We ran rev-vdW-DF2 on ordered RbCaCl2.5Br0.5 [Cmmm, No. 65] and found that its volume is 32 Å³/atom.

We ran rev-vdW-DF2 on Ti2PtSe2Te4 [P3m1, No. 156] (-4.5% axial strain in the [11-20] direction) and found that its density of states within about 0.2 eV of the Fermi level is 0.488 states/eV per atom, its energy relative to the unstrained cell is 10.21 meV/atom and its uniaxial stress, positive in tension is -2.611 GPa.